DFT results

Ti5Ni3 in P4/mmm was studied in SevenNet-0 (machine-learned potential), where its c$_{44}$ equals 31.21 GPa, its ν (Hill average) equals 0.411, its polycrystalline longitudinal elastic wave velocity v$_{l}$ equals 5.473 km s⁻¹, its S-wave velocity of the polycrystalline material equals 2.129 km s⁻¹ and its Debye temperature from elastic constants equals 297.2 K.
Neutral Fe on the Zn site (Fe$_\text{Zn}$) in MnFe$_{2}$ZnN in P4/mmm (30-atom supercell, referenced to the pure elements) was studied in DFT (LDA) (remark: doubtful: it includes the strain energy of another functional's geometry), where its formation energy E$_{f}$ equals 0.92 eV.
Experimentally, bulk V (Im-3m) has a band gap of 0 eV (a metal, no gap). body-centered cubic V(10$\bar{1}$1) (10.2 Å thick) was studied in HISS, where its calculated energy gap equals 0.00 eV.
Within BLYP, Sn substituting for In (9-fold site) in CoAuIn3 in P3m1 (1 in 18) (remark: doubtful: it includes the strain energy of another functional's geometry) is found to have a substitution energy E$_{sub}$ of 0.34 eV.